Computed values

Q: What does ωB97X-D3(BJ) give for the gas-phase oxidative addition RhCl(PF3)2 + NH3 → RhH(NH2)Cl(PF3)2?
A: The Hirshfeld atomic charge q(Rh) in the product is 0.25 e.